Calculated properties

orthorhombic InSr [Fdd2] / r2SCAN+rVV10 / net magnetic moment μ: 0.00 μB/atom